Simulation summary

Q: What does RPBE//r2SCAN+rVV10 give for the etch step (*Si)3SiCl + Cl2(g) → (*Si)2SiCl2 + *SiCl (Cl2 breaking the Si-Si back bond) on Si(111) covered by 1 ML H (one per top Si atom) (1.15 nm² surface cell) (remark: not checked against measurements; a ligand bridges two atoms, which the equation doesn't show; other bonds change too)?
A: The reaction energy from the separated reactants to the product is 0.49 eV.

Task: estimate the r2SCAN+rVV10//rev-vdW-DF2 result for the reaction CH3CH2CH3* → CH3CH2CH2* + H* on Si-terminated C49-TiSi2(021) (axes a < c < b) (remark: not checked against measurements).
Answer: reaction energy with each species adsorbed separately -0.70 eV